## hydroxylated (0001) surface of wurtzite ZnO with 5.6 bridging OH groups per nm², surface Zn atom (bonded to 4 O; 1.3 Å below the adsorbate-free surface's top heavy atom; one of 2 alike) beside intact adsorbed H2O2, coverage 0.92 per nm²
HSE06 ΔSCF on r²SCAN+rVV10 geometries results
remark: the slab has an unscreened polarization field; the slab's own field lowers the top's lines by roughly 0.2 eV against the substrate's; at best metastable, as a reacted form is lower; a bond of the surface opens
core-level Zn 2p3/2 binding-energy shift (relative to the substrate's own line): 0.70 eV